DFT results

| Compound | Symmetry | Functional | Theoretical smallest direct band-gap energy Eg,dir [eV] |
|---|---|---|---|
| Li6BeO4 | P42/nmc | hybrid DFT (HSE06) | 7.15 |